Calculated properties

the gas-phase protolysis NbCl4F + HF → NbCl3F2 + HCl by ωB97X-D3(BJ) → internuclear separation of the reacting Nb–Cl bond in the first reactant 2.25 Å, Mayer bond order (MBO) of the reactive Nb–Cl bond in the first reactant 1.13, Nb Hirshfeld charge (first reactant) 0.81 e, bond distance d(H–F) (reactant 2, reacting bond) 0.93 Å, Mayer bond order in reactant 2 of the H–F bond involved in the reaction 0.97
complex of Nb(CH3)Cl4 with In(CH3)2Cl formed when NbCl5 and In(CH3)3 exchange ligands in the gas phase, singlet state by ωB97X-D3(BJ) → scissile Nb–Cl bond distance 2.55 Å, Nb-Cl Mayer bond order (bond broken by the reaction) 0.68, scissile In–C bond distance 3.85 Å, In-C Mayer bond order (bond broken by the reaction) 0.00, Nb-C internuclear distance for the bond formed in going from reactants to products 2.15 Å, Mayer bond order of the Nb–C bond formed in the reaction 1.13